Computed values

r2SCAN with HSE06 band edges predicts that a Zn-on-Ba antisite in As2 Ba1 O8 Zn2 (P2₁/c) (growth conditions most conducive to defect formation) has a formation energy at the VBM for charge state +1 of 0.22 eV.
r2SCAN+rVV10 predicts that a gold(111)/lithium gallate (100) stack has an equilibrium interfacial distance d0 of 2.57 Å.
r2SCAN meta-GGA gives the 193Ir Mössbauer spectrum of RhIr2Zn (C2/m) a quadrupole splitting (QS) at the Ir site of 1.06 mm/s, an EFG tensor eigenvalue Vzz for Ir of 6.47 ×10²¹ V/m² and a η of the EFG at Ir of 0.63.
r2SCAN with HSE06 band edges predicts that interstitial W in CaWO4 (I41/a) (remark: further charges may be stable) has a classical nonradiative multiphonon (NMP) barrier for electron capture in charge state +3 of 1.36 eV.